ordered ThSi0.5Ge0.5 [Pmc2_1] was studied in r2SCAN+rVV10, where its mean density of states in a window of roughly ±0.4 eV centred on EF equals 0.564 states/eV per atom.